Relaxed structures from a DFT study of the reaction Si2H6* → SiH3SiH2* + H* on Si-terminated Mo3Si(110) precovered with 17.7 F per nm²

They can include metastable forms and reference structures, such as a clean host or a free molecule. Learned potentials proposed many of the starting structures, and made any amorphous part.

A slab (F24Mo48Si24), relaxed in rev-vdW-DF2 with the first 32 atoms held:
96
Lattice="11.9807 0 0 -3.9936 11.2955 0 0 0 25" pbc="T T F"
Si 5.99 0 6
Si 9.984 1.412 6
Si 1.997 2.824 6
Si 5.99 4.236 6
Si -1.997 5.648 6
Si 1.997 7.06 6
Si 5.99 8.472 6
Si -1.997 9.884 6
Mo 0.499 0.706 6.865
Mo 3.494 0.706 6.865
Mo -0.499 3.53 6.865
Mo 8.486 3.53 6.865
Mo 4.493 6.354 6.865
Mo 7.488 6.354 6.865
Mo 0.499 9.178 6.865
Mo 3.494 9.178 6.865
Mo 7.987 0.706 7.729
Mo 5.99 2.118 7.729
Mo 3.994 3.53 7.729
Mo 1.997 4.942 7.729
Mo 0 6.354 7.729
Mo -1.997 7.766 7.729
Mo 7.987 9.178 7.729
Mo 5.99 10.589 7.729
Mo 1.498 2.118 8.594
Mo 10.483 2.118 8.594
Mo 6.489 4.942 8.594
Mo 9.485 4.942 8.594
Mo 2.496 7.766 8.594
Mo 5.491 7.766 8.594
Mo -1.498 10.589 8.594
Mo 1.498 10.589 8.594
Si -0.001 0.002 9.415
Si 3.983 1.444 9.416
Si 7.958 2.794 9.394
Si 0.044 4.234 9.425
Si 4.002 5.627 9.416
Si 7.986 7.071 9.413
Si 3.977 9.904 9.437
Si -0.013 8.457 9.456
Mo 9.455 0.668 10.342
Mo 6.568 0.744 10.432
Mo 5.453 3.423 10.418
Mo 2.561 3.632 10.4
Mo 1.429 6.347 10.411
Mo -1.506 6.397 10.368
Mo -2.547 9.128 10.39
Mo 6.537 9.226 10.354
Mo 9.963 3.561 10.982
Mo 7.962 4.908 11.022
Mo 3.982 7.78 10.999
Mo 0.036 10.609 11.028
Mo 1.978 0.643 11.124
Mo 5.989 6.355 11.145
Mo -0.07 2.089 11.195
Mo 1.985 9.169 11.212
Mo 4.386 1.843 11.992
Mo 7.769 2.309 11.978
Mo 0.227 4.873 11.992
Mo 3.646 5.207 11.976
Mo 8.459 7.563 11.973
Mo -0.504 7.858 12.023
Mo 4.52 10.486 12.009
Mo 7.477 10.752 11.981
Si 1.927 2.81 12.671
Si 6.415 4.544 13.154
Si 1.806 10.783 13.245
Si -1.933 10.765 13.345
Si 5.782 7.407 13.433
Si 2.182 7.75 13.363
F 6.046 10.91 13.424
F 4.984 8.862 13.517
Si 10.935 2.082 13.571
F -2.16 7.064 13.65
F -1.145 9.318 13.626
F 5.387 1.099 13.711
F 9.269 1.951 13.747
F 4.81 4.324 13.692
F 2.655 6.142 13.69
F 3.149 2.426 13.788
F 6.909 3.039 13.826
F 1.365 3.979 13.786
F -3.428 10.121 13.815
Si -1.39 5.472 13.903
F 7.286 7.923 13.937
F 3.37 11.02 13.862
F 9.165 4.738 14.005
F 0.628 7.506 13.953
F 6.913 5.347 14.461
F -0.892 3.396 14.557
F 1.087 10.199 14.553
F 2.435 0.191 14.715
F 11.585 1.091 14.658
F 2.827 8.34 14.699
F 5.074 6.862 14.757
F -0.923 5.805 15.39
